{"formula": "CHNCHC* dissociation to CCHNC* + H* on the CoSi(100) surface exposing both Co and Si", "xc": "rev-vdW-DF2", "transition-state C–H bond length for the bond being broken [Å]": 1.65, "rigid-slab imaginary frequency at the first-order saddle point, given as a positive number [cm^-1]": 602, "net Bader charge of the adsorbate at the transition state [e]": -1.88, "change in forward activation energy on including zero-point energy [eV]": -0.17}